| formula | space group | theory | result |
|---|---|---|---|
| Au₂Cs₃ | Pnma | r²SCAN | calculated bandgap energy 0.00 eV |
| Ga₄Pd₄La₃ | Immm | r²SCAN | La 5d orbital occupancy per atom 2.1; centre of gravity of the occupied La 5d states with respect to the Fermi energy -2.64 eV; La 4f orbital occupancy per atom 0.2; centre of gravity of the occupied La 4f states with respect to the Fermi energy -2.04 eV; Pd 4d orbital occupancy per atom 9.2; centre of gravity of the occupied Pd 4d states with respect to the Fermi energy -3.52 eV |
| AuSrBaGeSi₂ | Fmmm | r²SCAN | free-carrier plasma frequency 1.60 eV; RMS Fermi velocity 4.56 ×10⁵ m/s; interconnect figure of merit ρλ 88.6 ×10⁻¹⁶ Ω m²; minimum plasma frequency 1.22 eV; largest principal plasma frequency 1.85 eV; electrical resistivity times electron mean free path (ρ·λ) for transport along the best axis 69.7 ×10⁻¹⁶ Ω m² |
| Ga₂Ca₆Sb | Immm | r²SCAN | average Ca Bader charge 1.21 e; average Ga Bader charge -2.26 e; average Sb Bader charge -2.23 e |
| α-triniobium octabromide | - | r²SCAN+rVV10 shifted to the HSE06 gap | real part of the refractive index at 589 nm with the electric field perpendicular to c 2.38; nc(589 nm) 2.43 |
| MgAgRbSe₂ | Cmme | r²SCAN+rVV10 | bulk modulus B 23 GPa |
| Ba2Ag3AuZn4 | P-4m2 | r²SCAN | partial DOS of Ba 5d states at EF per eV and Ba atom 0.67; partial DOS of Ag 4d states at EF per eV and Ag atom 0.029; partial DOS of Au 5d states at EF per eV and Au atom 0.054; partial DOS of Zn 3d states at EF per eV and Zn atom 0.004 |
| NbZr₄N₄ | I4/m | r²SCAN | cell volume per atom 13.0 A^3/atom |
| ordered ScGe₀.₅Si₀.₅ | P2₁/m | r²SCAN | real dielectric function ε1(633 nm) 6.0; imaginary part of the dielectric function at 633 nm 13 |
| Pd₄MnSb | C2/m | r²SCAN | absolute value of eQV_zz/h at the antimony nucleus 50.2 MHz; highest Sb NQR frequency 14.5 MHz |
| NiFeGe₄ | I4/mcm | r²SCAN | formation energy from the elements 0.07 eV atom⁻¹ |
| Al₂Ir₂CoMnZr₂ | P4̄m2 | r²SCAN | Zr magnetic moment -0.05 μ_B; Mn magnetic moment 3.77 μ_B; Co magnetic moment -1.68 μ_B |
| lanthanum dicyanamide (LaC₆N₉) | Cmcm | r²SCAN | calculated V(∂Eg^dir/∂V) -0.68 eV; bulk modulus 20.8 GPa |
| AuPd₂Nb | Pm | r²SCAN | interband ε2 averaged over 800–2500 nm 26 |
| LiGeSbSe₃ | P3m1 | r²SCAN | Ge 4s orbital occupancy per atom 1.9; VBM-referenced center of mass of the occupied Ge 4s partial DOS -6.98 eV; Ge 4p orbital occupancy per atom 1.9; Sb 5s orbital occupancy per atom 1.9; VBM-referenced center of mass of the occupied Sb 5s partial DOS -8.46 eV; Sb 5p orbital occupancy per atom 2.4 |
| InYBa | P4/nmm | r²SCAN | Vzz(Ba) 1.40 ×10²¹ V/m²; EFG asymmetry parameter η at the Ba site 0.00; absolute value of eQV_zz/h at the barium nucleus 7.96 MHz; highest Ba NQR frequency 3.98 MHz; Vzz(Y) 3.82 ×10²¹ V/m²; EFG asymmetry parameter η at the Y site 0.00 |
| PtY₈Sb₃Te₄ | R3̄m | r²SCAN+rVV10 | bulk modulus B 63 GPa |
| Ga₂PtLa₂ | C2/m | r²SCAN | La 5d orbital occupancy per atom 2.0; centre of gravity of the occupied La 5d states with respect to the Fermi energy -2.12 eV; La 4f orbital occupancy per atom 0.2; centre of gravity of the occupied La 4f states with respect to the Fermi energy -1.52 eV; Pt 5d orbital occupancy per atom 8.9; centre of gravity of the occupied Pt 5d states with respect to the Fermi energy -3.38 eV |
| Cu₂Ni₂La | I4/mmm | r²SCAN | resistivity–mean free path product along the worst axis 17.2 ×10⁻¹⁶ Ω m² |
| Ac₂SI₂ | R3̄m | HSE06 | calculated bandgap energy 0.00 eV |
| PtIrSi₄ | I4₁/amd | r²SCAN | cell volume per atom 15.6 A^3/atom |
| Ru₂Ca₃Ge₇ | Cmmm | r²SCAN | average Ca Bader charge 1.38 e; average Ru Bader charge -0.83 e; average Ge Bader charge -0.36 e |
| AlGaZn₃ | P6₃mc | r²SCAN | Vzz(Ga) -1.44 ×10²¹ V/m²; EFG asymmetry parameter η at the Ga site 0.00; absolute value of eQV_zz/h at the gallium nucleus 5.94 MHz; highest Ga NQR frequency 2.97 MHz; Vzz(Al) 0.26 ×10²¹ V/m²; EFG asymmetry parameter η at the Al site 0.00 |
| CoNiRh4Ga2 | P4/mmm | r²SCAN | C_abs/V of a small sphere in water (400–700 nm) 11 μm²/μm³; C_abs/V of a small sphere in water (700–1350 nm) 3.4 μm²/μm³ |